Simulation summary

When the La$_\text{Hf}$–H$_\text{i}$ center in monoclinic HfO$_{2}$ (space group P2$_{1}$/c, no. 14) is calculated with r2SCAN, the binding energy (positive if they attract) (La_Hf(0) + H_i(+1) → La_Hf–H_i(+1)) is 0.20 eV, the binding energy (positive if they attract) (La_Hf(-1) + H_i(+1) → La_Hf–H_i(0)) is 0.41 eV and the binding energy (positive if they attract) (La_Hf(-1) + H_i(-1) → La_Hf–H_i(-2)) is 0.21 eV.